ReSSe (P3m1), on the lattice of WSSe by DFT (LDA) → near-Fermi-level density of states (DOS, window half-width ≈ 0.4 eV) 0.791 states/eV per atom, highest spin moment of any atom 0.000 μ_B
hexagonal CaHCl (#194) by PW91 → computed E<sub>g</sub>^dir 3.579 eV
rhombohedral In<sub>4</sub>LiF<sub>5</sub> (#166), in the unit cell of Na<sub>4</sub>LiF<sub>5</sub> by DFT (PBEsol) → near-Fermi-level density of states (DOS, window half-width ≈ 0.2 eV) 0.096 states/eV per atom
hexagonal ordered In<sub>0.25</sub>Al<sub>0.75</sub> (#187), in the unit cell of CdAl<sub>3</sub> by DFT (LDA) (remark: without LO-TO splitting) → highest Γ-point phonon frequency 332 cm⁻¹